Computed values

* 2H-MoTe2 (P63/mmc) doped on the Mo site to V/(V + Mo) = 12.5% (1.6×10²¹ cm⁻³), bulk layered crystal, periodic array of neutral dopants, at the undoped r2SCAN+rVV10 lattice, no spin-orbit coupling: r²SCAN on r²SCAN+rVV10 geometries (remark: not checked against measurements) share of the conduction band edge on V 16 %, spin splitting of the conduction band edge (minority minus majority) 0.113 eV